AlCoCuRu (I4/mmm, #139); r²SCAN+rVV10 (remark: doubtful: the cell and its end members may not have kept one structure); mixing enthalpy with respect to P4/mmm CoRu$_2$Cu and P4/mmm CoAl$_2$Cu: -112.6 meV per atom